Calculated properties

Task: estimate the r2SCAN result for K2ZnI4 in P2_1/m, No. 11.
Answer: net magnetic moment μ 0.0 Bohr magnetons per atom

Q: What does r2SCAN+rVV10 give for Ti2CuSb3 in P-4m2, No. 115 (remark: the magnetic order is undecided)?
A: The net magnetic moment μ is 0.1 Bohr magnetons per atom.

Q: What does HSE06+D3 give for Ag2HgGeTe3S in Cm, No. 8?
A: The net magnetic moment μ is 0.0 Bohr magnetons per atom.

Task: estimate the r2SCAN+rVV10 result for Zr8N5 in P-4m2.
Answer: net magnetic moment μ 0.0 Bohr magnetons per atom